{"formula": "amorphous SiO2 surface with an OH density of 4.1 nm⁻²", "case": "reaction [C6H5O]* + Ru(tmm)(CO)3 → [C6H5O]Ru(tmm)(CO)2* + CO (Ru(tmm)(CO)3 = tricarbonyl(trimethylenemethane)ruthenium) at a full inhibitor layer of phenol (bound by phenol + OH* → C6H5O* + H2O; 4.1 per nm²), 1.45 nm² supercell", "xc": "rev-vdW-DF2//r2SCAN+rVV10", "remark": "not checked against measurements; from a constrained structure, not a true saddle; one patch of a glass that a learned potential made; the slab has a lower form", "transition-state energy (relative to the separated reactants) [eV]": 4.27, "activation barrier (from the adsorbed state) [eV]": 4.71}